Task: estimate the HSE06 result for AgCsS in Cmcm.
Answer: calculated direct band gap 3.27 eV

Task: estimate the HSE06+D3 result for FOSb in Pca21.
Answer: calculated direct band gap 4.59 eV, density ρ 5.53 g/cm3 and energy relative to the most stable decomposition products 67 meV per atom